First-principles data

Formula, Space group, Case, Theory, Result, experiment
Sb2O3, P21/c, -, HSE06, calculated least direct gap 3.79 eV; calculated band gap with spin-orbit coupling 3.44 eV, "Sb2O3 (orthorhombic, Pccn): optical gap = 3.3 eV; Sb2O3 (phase not stated): band gap = 4.2 eV"
Ni2BeSi, Fm-3m, temperature: 1600, PET-MAD, "difference between the largest and the smallest expansion along the cell's axes, from 300 K to 1600 K, in dynamics under a universal potential 0.0 10⁻⁶/K", -
Ca3GeO5, P4/ncc, -, r²SCAN+rVV10, bulk modulus 38 GPa, -
NaBiNiWO6, R3, -, HSE06, formation energy -1.7 eV per atom, -